DFT results

formula & space group & case & theory & Drude plasma frequency [eV] \\
\hline
NdNiGe2 & Cmcm & - & r2SCAN, from the optical spectrum & 4.48 \\
Tl3Sn2Bi4 & Cccm & - & r2SCAN+rVV10, from the optical spectrum & 5.47 \\
Ca2InN & Cmcm & - & r2SCAN+rVV10, from the optical spectrum & 2.84 \\
Sc3SeS2 & Immm & - & r2SCAN, from the optical spectrum & 5.25 \\
Zr8C4N3 & P4332 & - & r2SCAN+rVV10, from the optical spectrum & 2.61 \\
Y3Te4 & C2/m & - & r2SCAN+rVV10, from the optical spectrum & 2.87 \\
Ca3Ag2Ge & P-3m1 & - & r2SCAN, from the optical spectrum & 3.32 \\
Pb3Sb8 & R-3m & - & r2SCAN+rVV10, from the optical spectrum & 2.21 \\
HoCoSi2 & Cmcm & - & r2SCAN, from the optical spectrum & 4.78 \\
Ni9SiSb2 & P-3m1 & - & r2SCAN, from the optical spectrum & 3.29 \\
LaBiSb & P4/nmm & - & r2SCAN+rVV10, from the optical spectrum & 4.38 \\
Sc12MgNi6 & Im-3 & - & r2SCAN, from the optical spectrum & 1.55 \\
Sr2Pt3Si5 & Ibam & - & r2SCAN, from the optical spectrum & 3.40 \\
HfTa3C4 & Pm-3m & - & r2SCAN, from the optical spectrum & 7.43 \\
Ba3CuZn3 & C2/m & - & r2SCAN, from the optical spectrum & 2.23 \\
ZrNbN2 & R-3m & - & r2SCAN, from the optical spectrum & 7.98 \\
PaSb2 & P4/nmm & - & r2SCAN+rVV10, from the optical spectrum & 3.13 \\
Th2GeBr2 & R-3m & - & r2SCAN, from the optical spectrum & 2.99 \\
Li3Ta12O31 & Pm & - & r2SCAN, from the optical spectrum & 1.21 \\
KTa3S6 & P-62m & wavelength: 555, thickness: 200 & PBEsol, from the optical spectrum & 2.49 \\
PaMg2Rh3 & Cmmm & - & r2SCAN, from the optical spectrum & 3.22 \\
Ni3Cu5 & Cmmm & - & r2SCAN, from the optical spectrum & 4.85 \\
Fe5Al4 & I4/mmm & - & r2SCAN, from the optical spectrum & 5.02 \\
Li2PdIn & F-43m & - & r2SCAN, from the optical spectrum & 7.39 \\